[r2SCAN+rVV10] orthorhombic V2MoO8(010)/trigonal HfS2(0001) junction: work of separation = 0.29 J/m², shortest interatomic distance across the interface = 2.97 Å, interfacial dipole shift = 0.46 eV
[r2SCAN with HSE06's opening] amorphous SiO2/largely crystalline HfO2 with an oxide layer of 50% Na and 50% Nb (remark: a learned potential made the glass): computed slab energy gap (Ec − Ev) = 4.310 eV
[a dielectric-dependent hybrid+SOC] Ba0.5Sr0.5HfO3/YLuO3 on Ba0.5Sr0.5HfO3(001) (remark: this method failed a lab check: barrier for electrons): conduction band lineup (second layer measured from the first layer) = 0.913 eV
[r2SCAN+rVV10] monoclinic Y2S3(10-1)/orthorhombic SrCaSi(001) junction: work of separation = 0.97 J/m², shortest interatomic distance across the interface = 2.31 Å, interfacial dipole shift = 1.79 eV
[r2SCAN+rVV10] bcc Na(110)/cubic In2O3(110) junction (remark: this method failed a lab check: work of separation): work of separation = 1.63 J/m²
[r2SCAN+rVV10 with HSE06 band edges] α-SnWO4(010)/chalcopyrite AgAlTe2(101): valence band lineup (film measured from the substrate) = -0.73 eV, conduction band lineup (film measured from the substrate) = -0.92 eV
[r2SCAN+rVV10] tetragonal FePt(001)/cubic BaO(100) junction (remark: this method failed a lab check: work of separation): work of separation = 1.43 J/m²
[r2SCAN] CaGe on ZnO(0001): interfacial energy = -1.62 J/m²
[r2SCAN] 6H-SiC(0001)/YNi3 interface: interfacial energy = 1.09 J/m²
[r2SCAN+rVV10] tetragonal TiAl(110)/tetragonal MnIr(112) junction: work of separation = 4.23 J/m², shortest interatomic distance across the interface = 2.36 Å, contact potential difference (CPD) = -0.11 eV
[r2SCAN+rVV10] HfO2(001) [Pbca]/orthorhombic NiSi(001) junction (remark: this method missed its lab check): total (electronic + ionic) dielectric constant of the film's bulk phase along the interface normal = 18.9, optical permittivity ε_opt of the film material (bulk crystal, along the film normal) = 4.77
[dielectric-dependent PBE0] B0.6Y0.4O1.5/4H-SiC stack (remark: a learned potential made the glass): computed insulator band gap = 7.750 eV